## gaseous ZnMe(NSi2H6), name: (disilylamido)(methyl)zinc
G0W0@ωB97X-D3(BJ)//ωB97X-D3(BJ) results
binding energy of occupied level 1 (counted from the highest, with levels of like energy grouped): 9.6 eV

## N_Si defect near the polar-face SiO2/4H-SiC interface, 0.6 Å deep in 4H-SiC from interface 2, SiO2 on the (000-1) C face, 4-fold C-coordinated site
TASK results
remark: one site in one model; one charge is only metastable; includes a wider rearrangement of the stack; the same calculation in HSE06 missed its lab check
transition level above valence band of 4H-SiC (-1/-2): 4.10 eV
transition level above valence band of 4H-SiC (-1/-3): 3.92 eV
transition level above valence band of 4H-SiC (-2/-3): 3.74 eV